Calculated properties

According to HSE06 on r2SCAN geometries, an O atom (bonded to 2 Ga and 1 Zn at 1.88 to 2.09 Å) in amorphous InGaZnO4 quenched at 270 K/ps (defect-free, quenched sample 4) (remark: such values missed their lab check; a learned potential made the glass) has a ¹⁷O quadrupolar coupling constant C_Q of -3.99 MHz.